monoclinic Ga6TeSe3S2 (Cm), ultrathin sheet, 1-layer; PET-MAD-S 1.6+D3(BJ) (machine-learned potential); E_f: -0.62 eV per atom
GeBiSbTe4 (P21/m), sheet, 1 layer; rev-vdW-DF2; E_f: -0.10 eV per atom
cubic mercury telluride (F-43m); PBEsol; E_f: -0.15 eV per atom [lab value: formation enthalpy = -33.9 kJ/mol (298 K)]
Ba4SiGe3O12 (P1); vdW-DF-cx (remark: doubtful: it includes the strain energy of another functional's geometry); E_f: -2.62 eV per atom
orthorhombic GaIn2P2As (Imm2); PET-OMAD-S (machine-learned potential); E_f: -0.24 eV per atom
rhombohedral GST124 (R3m), ultrathin sheet, 1-layer; rev-vdW-DF2; E_f: -0.06 eV per atom
Sr3Ca (P63/mmc); PET-OMAD-S (machine-learned potential); E_f: 0.01 eV per atom
monoclinic Al5Ni3 (C2/m); MACE-MPA-0 (machine-learned potential); E_f: -0.34 eV per atom
monoclinic SnGeF4 (P21); r2SCAN+rVV10; E_f: -2.33 eV per atom
monoclinic Sc3B5AsP7 (Pm); PET-OMat-S (machine-learned potential); E_f: -0.35 eV per atom
cubic nickel(II) sulfide (Fm-3m); PET-OMat-S (machine-learned potential); E_f: -0.20 eV per atom [lab value: NiS (millerite, R3m): formation enthalpy = -82 kJ/mol, or -0.425 eV/atom (298.15 K)]
Sc6YGaN8 (P-1); LAK (remark: doubtful: it includes the strain energy of another functional's geometry); E_f: -1.77 eV per atom
monoclinic Ir2Ca2SO5 (Cm); r2SCAN (remark: doubtful: it includes the strain energy of another functional's geometry); E_f: -1.66 eV per atom
monoclinic SnVS4 (P2/m); r2SCAN (remark: doubtful: it includes the strain energy of another functional's geometry); E_f: -0.66 eV per atom
monoclinic ThS3 (P21/m); LDA; E_f: -1.65 eV per atom
rhombohedral SrBaF4 (R-3m); PET-MAD-S 1.6 (machine-learned potential); E_f: -4.23 eV per atom
phi-In2Ag; LDA (remark: doubtful: it includes the strain energy of another functional's geometry); E_f: -0.01 eV per atom
EuGe2-type CaSi2 (P-3m1); LDA (remark: doubtful: it includes the strain energy of another functional's geometry); E_f: -0.40 eV per atom [lab value: CaSi2 (C12, R-3m): formation enthalpy = -151 kJ/mol (298 K)]
tetragonal chromium niobate (I-4m2); LDA (remark: doubtful: it includes the strain energy of another functional's geometry); E_f: -2.60 eV per atom
orthorhombic NbIr2BiS8 (Pmn21); PBE+D3(BJ); E_f: -0.58 eV per atom
rhombohedral BiSbTe3 (R3m); r2SCAN+rVV10 (remark: doubtful: it includes the strain energy of another functional's geometry); E_f: -0.19 eV per atom
orthorhombic SnHfZrSr3O9 (Amm2); PW91; E_f: -3.04 eV per atom
monoclinic Pt2SnS2Se4 (C2), ultrathin sheet, 1-layer; r2SCAN+D3(BJ); E_f: -0.41 eV per atom
Rb2SnI6 (Fm-3m); revTPSS; E_f: -1.04 eV per atom